DFT results

[DFT (r2SCAN)] BaSi6N8O (Cm), Ga substituting for Si (next to 3 N and 1 O), 1 in 12: net spin moment of the cell = 0.999 μB, largest spin moment on one atom = 0.171 μB
[DFT (PBEsol)] (010) InScY2N4 surface (#12), t_film = 5.0 Å: mean distance to the nearest neighbour = 2.175 Å, distance between the film's outermost nuclei = 3.340 Å, shortest distance between two atoms = 2.083 Å
[DFT (PBE)] (001) arsenopyrite FeAsS surface, t_film = 8.0 Å (remark: doubtful): surface energy = 1.1 J/m²
[PET-MAD-S 1.6+D3(BJ) (machine-learned potential)] Hf2TiS6 (C2/m): volume = 21 Å³ per atom
[PET-OMat-S (machine-learned potential)] Al2Ta5C3 (#166): bulk modulus = 205 GPa
[EAM (force field)] ordered TaW1.5Mo0.5 (#35): bulk modulus = 259 GPa
[DFT (PBEsol)] Nb2TaLi6O6 (#162): density = 6.295 g/cm³, mean distance to the nearest neighbour = 1.904 Å, lattice constant a = 5.090 Å, lattice constant c = 5.931 Å, mean distance from Ta to its 6 nearest neighbours = 2.280 Å, mean distance from Nb to its 6 nearest neighbours = 2.302 Å
[revPBE] (010) ordered Hf0.5Zr0.5N surface (#12), t_film = 4.8 Å (remark: doubtful: it includes the strain energy of another functional's geometry): surface energy = 2.7 J/m²
[DFT (PBE)] Pt3Pd3Si2Ge (#6) (remark: doubtful: it includes the strain energy of another functional's geometry): energy of mixing from PdPtGe and PdPtSi in the P1 structure = -10.88 meV/atom
[PBE0@PBE] WMoS3Se (Cm), sheet, 3 layers (remark: doubtful): ionization energy = 6.2 eV
[GFN1-xTB (tight binding)] ordered Sn0.125Si0.875 (#8): volume = 23 Å³ per atom
[PBE+D3] (10-10) CdZn2Mg3O6 surface (#157), t_film = 14.9 Å: calculated band gap = 1.6 eV